First-principles data

We ran PBEsol ΔSCF on r2SCAN+rVV10 geometries on a surface Hf atom (bonded to 6 O, and to O of the adsorbate; 1.6 Å below the adsorbate-free surface's top heavy atom) beside reacted CoCp(CO)2 (turned into C7H7CoNO2 (with NH2 from the slab, on Hf)) on aminated monoclinic HfO2(001), with 3.8 bridging NH2 and 3.8 bridging OH per nm² (coverage 0.95 per nm²) (remark: its lab check passed, but had no case like this; the surface is metastable, as it has a lower form; other products may be lower; less sure, as electrons probably drifted into a level that the hole pulls down; less sure for a transition metal in a compound) and found that its core-level Hf 4f7/2 binding-energy shift (relative to the substrate's own line) is 0.04 eV.